{"compound": "Pb-doped m-Hf0.5Zr0.5O2 (P21/c), 9.38 cat% Pb, with 4.69% compensating O vacancies", "system": "stress-free, Zr15Hf14Pb3O61 SQS supercell, one configuration", "method": "HSE06 on r2SCAN+rVV10 geometries", "remark": "not checked against measurements", "highest filled level relative to the polar Pca21 phase's (aligned at the anions) [eV]": 0.21, "lowest empty level relative to the polar Pca21 phase's (aligned at the anions) [eV]": 0.20}
{"compound": "bare Si(100), with buckled dimers (p(2×2))", "system": "C atom (in C2H5; bonded to 2 H and C, and to Si of the surface) of reacted AlEt3 (split into C4H10Al (on Si) and C2H5 (on Si)), coverage 0.85 per nm²", "method": "r2SCAN ΔSCF on r2SCAN+rVV10 geometries", "remark": "not checked against measurements; other products may be lower", "core-level C 1s binding-energy shift (relative to C bonded to 2 H, C and Al in gaseous AlEt3) [eV]": -0.39, "initial-state part of the C 1s shift (relative to C bonded to 2 H, C and Al in gaseous AlEt3) [eV]": 1.45, "final-state (screening) part of the C 1s shift (relative to C bonded to 2 H, C and Al in gaseous AlEt3) [eV]": -1.84}